First-principles data

Task: estimate the PBEsol result for the ordered GaP₀.₅Sb₀.₅ (112̄0) surface in No. 156 (slab thickness = 8.1 Å).
Answer: ionization energy 5.0 eV

Q: What does PBE0@PBE give for a 2D slab of beta-GaS (1-layer-thick film)?
A: The ionization energy is 7.2 eV.
When GaS (P63/mmc) is measured, the ionisation energy is 6.5 eV.